Calculated properties

We ran transition-state theory on optB88-vdW//r2SCAN+rVV10 on the reaction O-H* + GeCl4 → O-GeCl3* + HCl on amorphous SiO2 with 4.1 OH/nm² (1.45 nm² cell, gas at 10 Pa) (remark: not checked against measurements; one patch of a glass that a learned potential made; the slab has a lower form) and found that its Arrhenius activation energy of desorption of the gaseous product (250 °C) is 0.30 eV and its log10 of the rate constant of desorption of the gaseous product in s⁻¹ (250 °C) is 12.4.